When an O atom (neighbours Ga at 1.84 Å (which has 4 O), In at 2.09 Å (5 O), In at 2.16 Å (6 O)) in a-In–Ga–Zn–O with cation ratio In:Ga:Zn = 1:3:2 (melt-quench model no. 3, without defects, 1 eV smearing, energy calibration from the experimental ZnO peak position) is calculated with LAK with a full core hole on r²SCAN geometries (remark: not checked against measurements; a learned potential made the glass), the peak cross-section of the O K-edge absorption (1st of 6 peaks) is 0.79 Mb, the peak cross-section of the O K-edge absorption (2nd of 6 peaks) is 0.78 Mb, the peak cross-section of the O K-edge absorption (3rd of 6 peaks) is 0.77 Mb, the peak cross-section of the O K-edge absorption (4th of 6 peaks) is 0.80 Mb, the peak cross-section of the O K-edge absorption (5th of 6 peaks) is 0.48 Mb and the peak cross-section of the O K-edge absorption (6th of 6 peaks) is 0.38 Mb.
When the reaction MoO2Br2* → MoOBr2* + O* on Mo(110) precovered with 14.3 Zn per nm² (1.12 nm² cell) is calculated with harmonic transition-state theory on r²SCAN+rVV10//rev-vdW-DF2 (remark: the same calculation in rev-vdW-DF2 missed its lab check on clean surfaces' barriers; DFT didn't follow the whole path; may be too fast, as any rise to the separated fragments isn't counted), the log10 of the forward rate constant in s⁻¹ (200 °C) is -0.2, the log10 of the forward rate constant in s⁻¹ (300 °C) is 2.0, the log10 of the forward rate constant in s⁻¹ (400 °C) is 3.5 and the log10 of the reaction probability per collision from the gas (300 °C) is -0.2.
When the reaction C6H11O* + H2O → C6H12O + OH* at a full inhibitor layer of 3-hexyne (bound by hexyne + H* → C6H11*; 3.0 per nm²) on hydroxylated m-ZrO2(-111) with 4.5 bridging OH/nm² (1.33 nm² slab cell, gas phase at 10 Pa) is calculated with transition-state theory on r²SCAN+rVV10 (remark: this method missed its lab check on layers' densities and losses; the top comes before the co-reactant splits), the Arrhenius activation energy of the reaction from the adsorbed state (250 °C) is 1.53 eV, the log10 of the prefactor of the reaction from the adsorbed state in s⁻¹ (250 °C) is 12.9, the log10 of the rate constant of the reaction from the adsorbed state in s⁻¹ (250 °C) is -1.8, the log10 of the reverse rate constant in s⁻¹ (250 °C) is 6.4 and the log10 of the reaction probability per collision (250 °C) is -7.6.
When the reaction O-H* + Ru(EtCp)2 → O-Ru(EtCp)* + EtCpH (Ru(EtCp)2 = bis(ethylcyclopentadienyl)ruthenium) at a full inhibitor layer of methanesulfonic acid (bound by MeSO3H + OH* → CH3SO3* + H2O; 3.4 per nm²) on amorphous SiO2 with 4.1 OH per nm² (1.45 nm² cell, gas at 10 Pa) is calculated with transition-state theory on r²SCAN+rVV10 (remark: not checked against measurements; a spectator ligand has slipped on or left its metal; one patch of a glass that a learned potential made; the slab has a lower form; with estimated vibrations), the log10 of the net rate per site in s⁻¹, ignoring competing reactions (150 °C) is -38.3, the log10 of the net rate per site in s⁻¹, ignoring competing reactions (250 °C) is -31.6 and the log10 of the net rate per site in s⁻¹, ignoring competing reactions (350 °C) is -27.1.